Calculated properties

tetragonal Ti₃Cu₂ (I4/mmm), (110) facet, 8.7 Å film | PET-OMat-S (machine-learned potential) | surface energy: 1.68 J/m2
rhombohedral La₂GeI₂ (R3̄m), nanosheet, 2 layers | r2SCAN+D3(BJ) | electron affinity: 4.42 eV
tetragonal W₂CoPt (I4/mmm) | r2SCAN | density of states within about 0.2 eV of the Fermi level: 0.657 states/eV per atom | mean Fermi velocity: 4.969 10⁵ m/s
monoclinic AgRhF₅ (C2/c) | HSE06 | density of states within about 0.4 eV of the Fermi level: 0.106 states/eV per atom | spin polarisation near the Fermi level: -95.51 % | largest spin moment on one atom: 0.574 μB
tetragonal Ti₅ZnGa₂ (I4/mmm), (100) facet, 6.0 Å film | PBEsol | density of states within about 0.2 eV of the Fermi level: 1.575 states/eV per atom
rhombohedral LaTi₂Zn₉ (R3̄m) | r2SCAN | density of states within about 0.4 eV of the Fermi level: 0.390 states/eV per atom | spin polarisation near the Fermi level: -9.02 % | largest spin moment on one atom: 1.232 μB
Hf6CuTe2 (P-62m), (10-10) surface, 13.0 Å film | r2SCAN | surface energy: 1.35 J/m2
orthorhombic La₂Zn₅Al₃ (C222), silicon-on-aluminum substitution (5-fold site), 1 in 9 | r2SCAN | lattice constant a: 6.110 Å | lattice constant b: 6.109 Å | lattice constant c: 10.58 Å | mean distance from the doped site to its 5 nearest neighbours: 2.558 Å | change in volume per atom: -0.827 %
trigonal Pt₄CuAg₃Bi₈ (P3̄m1) | r2SCAN | calculated band gap: 0.00 eV
monoclinic ZrTiCo₂Ge₂ (Cm) | r2SCAN-L | density of states within about 0.4 eV of the Fermi level: 0.778 states/eV per atom
tetragonal V₆Ga₂C (I4/mmm) | r2SCAN | lattice constant a: 5.751 Å | lattice constant c: 6.923 Å | density: 6.629 g/cm³ | mean distance to the nearest neighbour: 2.153 Å | shortest distance between two atoms: 1.967 Å
ringwoodite (Mg₂SiO₄), iridium-on-magnesium substitution, 1 in 8 | r2SCAN | substitution energy: 7.62 eV
orthorhombic CuAlTiS₄ (Imma), neutral titanium self-interstitial, 28-atom cell, from the pure elements | LDA (remark: doubtful: it includes the strain energy of another functional's geometry) | defect formation energy: -1.33 eV
Ru2Ir3Co2 (C2/m), (100) surface, 4.3 Å film | vdW-DF2 | density of states within about 0.2 eV of the Fermi level: 1.590 states/eV per atom | spin polarisation near the Fermi level: -16.29 % | largest spin moment on one atom: 1.732 μB
SrPt3P (C2/m), neutral Pt interstitial, 30-atom cell, from the pure elements | SCAN+rVV10 (remark: doubtful: it includes the strain energy of another functional's geometry) | defect formation energy: 0.55 eV
tetragonal HfPt₅Pb₂ (I4/mmm) | PET-OMat-S (machine-learned potential) | elastic Debye temperature: 178.5 K